First-principles data

rhombohedral Zn<sub>7</sub>Se<sub>2</sub>Te<sub>5</sub> (space group R3m, rhombohedral), -2.4% biaxial strain parallel to (0001) by Stillinger-Weber (force field) => strain energy 14.17 meV per atom, mean in-plane stress (negative in compression) -3.907 GPa
ReO3-type WO<sub>3</sub>, -1.6% biaxial strain parallel to (111) by DFT (PBEsol) => strain energy 7.220 meV per atom, mean in-plane stress (negative in compression) -4.886 GPa
cubic ordered AlP<sub>0.25</sub>As<sub>0.75</sub> (space group P-43m, cubic), uniaxial [001] strain of -1% by GFN1-xTB (tight binding) => strain energy 0.357 meV per atom, uniaxial normal stress (compression negative) -0.519 GPa
RuCoSi2 (space group P4/mmm), +3% biaxial strain in the (001) plane by DFT (PBEsol) (remark: doubtful) => strain energy 30.05 meV per atom
CdPb<sub>3</sub>O<sub>4</sub>, isolated sheet, isotropic in-plane strain of +0.8% by DFT-LDA => strain energy 0.697 meV per atom, avg. in-plane σ<sub>2D</sub> (tension > 0) 0.840 N/m
orthorhombic ordered SnS<sub>1.5</sub>Se<sub>0.5</sub> (space group Pmc2<sub>1</sub>, orthorhombic), uniaxial [010] strain of -2% by SevenNet-0+D3(BJ) (machine-learned potential) => strain energy 2.448 meV per atom, uniaxial normal stress (compression negative) -1.638 GPa
orthorhombic ScVGe<sub>4</sub> (space group F222, orthorhombic), +1% biaxial strain parallel to (010) by PET-OMat-S (machine-learned potential) => strain energy 2.403 meV per atom, mean in-plane stress (negative in compression) 2.290 GPa
ordered MoSe<sub>0.5</sub>Te<sub>1.5</sub>, isolated sheet, -0.5% in-plane uniaxial strain perpendicular to the shortest lattice vector by DFT (PBEsol) => strain energy 0.315 meV per atom, 2D uniaxial stress σ (positive in tension) -0.478 N/m
rhombohedral ScTe<sub>2</sub>Sb<sub>3</sub>Se (space group R3m, rhombohedral), -2% biaxial strain parallel to (10-10) by PET-OMat-S (machine-learned potential) => strain energy 2.851 meV per atom, mean in-plane stress (negative in compression) -0.734 GPa
InGaAl4N6 (space group Cm), +0.8% biaxial strain in the (100) plane by PET-OMAD-S+D3(BJ) (machine-learned potential) => strain energy 1.475 meV per atom, mean in-plane stress (negative in compression) 2.604 GPa
wurtzite CdS (space group P63mc), -1% biaxial strain in the (10-10) plane by SevenNet-l3i5+D3(BJ) (machine-learned potential) => strain energy 1.013 meV per atom, mean in-plane stress (negative in compression) -0.642 GPa
GaAlO3 (space group R3c), -3% uniaxial strain along [0001] by DFT (PBE) => strain energy 9.120 meV per atom
Ba2Bi (space group I4/mmm), +2% biaxial strain in the (001) plane, other dimensions held by PET-OMAD-S (machine-learned potential) => strain energy 4.746 meV per atom, mean in-plane stress (negative in compression) 0.838 GPa
Si3H, sheet, -1% biaxial strain in its plane by PET-MAD-S 1.6 (machine-learned potential) => strain energy 2.022 meV per atom, avg. in-plane σ<sub>2D</sub> (tension > 0) -2.063 N/m
cubic ordered NaTa<sub>0.5</sub>Nb<sub>0.5</sub>O<sub>3</sub> (space group Fm-3m, cubic), uniaxially strained by +2% along [110], zero transverse strain by MACE-MPA-0 (machine-learned potential) => strain energy 4.749 meV per atom, uniaxial normal stress (compression negative) 5.870 GPa
monoclinic WP<sub>2</sub>, uniaxially strained by +2.4% along [001], zero transverse strain by PET-MAD-S 1.6 (machine-learned potential) => strain energy 8.097 meV per atom, uniaxial normal stress (compression negative) 7.213 GPa
rhombohedral MnFe<sub>2</sub>Ge (space group R-3m, rhombohedral), +3% biaxial strain parallel to (0001) by SevenNet-0 (machine-learned potential) => strain energy 23.55 meV per atom, mean in-plane stress (negative in compression) 10.09 GPa
ScAlO3 (space group C2/m), +0.8% biaxial strain in the (001) plane by rigid-ion Morse (force field) => strain energy 1.536 meV per atom, mean in-plane stress (negative in compression) 2.804 GPa
hexagonal HoB<sub>2</sub> (space group P6/mmm, hexagonal), +2% biaxial strain in (0001), no Poisson relaxation by MACE-MPA-0 (machine-learned potential) => strain energy 12.31 meV per atom, mean in-plane stress (negative in compression) 7.920 GPa
half-Heusler ScAuSn (space group F-43m), -1.5% uniaxial strain along [001] by r2SCAN meta-GGA => strain energy 1.640 meV per atom, uniaxial normal stress (compression negative) -1.572 GPa
monoclinic Mg<sub>3</sub>Al<sub>2</sub>N<sub>4</sub> (space group C2/c, monoclinic), uniaxially strained by +3% along [001], zero transverse strain by PBE+D3(BJ) => strain energy 5.678 meV per atom, uniaxial normal stress (compression negative) 5.785 GPa
orthorhombic In<sub>3</sub>AsSb<sub>2</sub> (space group Imm2, orthorhombic), +1.5% biaxial strain parallel to (001) by DFT (PBEsol) => strain energy 2.628 meV per atom, mean in-plane stress (negative in compression) 0.853 GPa
monoclinic TaW<sub>6</sub>Mo (space group P2/m, monoclinic), +1% biaxial strain parallel to (001) by PET-OMAD-S (machine-learned potential) => strain energy 4.056 meV per atom, mean in-plane stress (negative in compression) 4.095 GPa
SrZrO3 (space group Pnma), +0.75% uniaxial strain along [010] by DFT (PBEsol) => strain energy 0.536 meV per atom, uniaxial normal stress (compression negative) 1.740 GPa